Calculated properties

With LDA, we obtain for CaY8(110) (I4/mmm, No. 139) (film thickness 15.0 Å) a vacuum work function of 2.21 eV.

Calculations on the (100) surface of NbWMo4 (Cmm2) (4.7 Å film) with mBEEF yield a vacuum work function of 3.91 eV.

With vdW-DF-C09, we obtain for Hf2Sn(001) (I4/mmm, No. 139) (film thickness 14.4 Å) a vacuum work function of 3.43 eV.

Calculations on NiAu4(101) (I4/m, No. 87) (film thickness 10.0 Å) with AM05 yield a vacuum work function of 4.96 eV.

Calculations on Y5IrZn4(110) (P4/mmm, No. 123) (film thickness 9.9 Å) with PBEsol yield a vacuum work function of 3.49 eV.

Calculations on Mg4IrCu2(0001) (R-3m, No. 166) (film thickness 21.1 Å) with PBEsol yield a vacuum work function of 3.37 eV.

Calculations on TiTa2C2(110) (C2/c, No. 15) (film thickness 4.4 Å) with PBEsol yield a vacuum work function of 3.43 eV.

With PBEsol, we obtain for a (001) film of Zr3Se4 (about 12 Å thick) a vacuum work function of 4.76 eV.

With LDA, we obtain for Zr2PdAl(110) (P4/mmm, No. 123) (film thickness 8.5 Å) a vacuum work function of 3.61 eV.

With vdW-DF-cx, we obtain for Zr2PtGe2(001) (C2/m, No. 12) (film thickness 17.4 Å) a vacuum work function of 3.48 eV.

With r²SCAN, we obtain for MgIrAgIn(110) (F-43m, No. 216) (film thickness 6.8 Å) a vacuum work function of 4.35 eV.

Calculations on AuGeP2(110) (I-42d, No. 122) (film thickness 3.9 Å) with PBEsol yield a vacuum work function of 5.12 eV.